DFT results

[r2SCAN] CoAl (space group Pm-3m), in compression along [110], other stresses relaxed (remark: run without spin, though a magnetic state lies lower at the highest stress): d(Co–Co) of the most stretched bond at a compressive strain of 10% = 3.017 Å, d(Co–Co) of the most stretched bond at a compressive strain of 12% = 3.097 Å, d(Co–Co) of the most stretched bond at a compressive strain of 13% = 3.143 Å, d(Co–Co) of the most stretched bond at a compressive strain of 14% = 3.190 Å